Li3 P1 Se3 Te1 (No. 8), under biaxial strain of -0.75% in the (100) plane; r²SCAN; theoretical lowest direct band-gap energy E_dir 2.023 eV
ordered Sr0.5Ca0.5Au (No. 225); PBEsol; elastic stiffness coefficient c44 20.18 GPa; direction-averaged Drude plasma frequency 6.097 eV; orientationally averaged ρλ figure of merit 10.31 10⁻¹⁶ Ω m²; Hill-averaged Poisson ratio 0.329; longitudinal sound speed in the polycrystalline material 2.958 km s⁻¹; transverse wave speed cT in a polycrystalline solid 1.493 km s⁻¹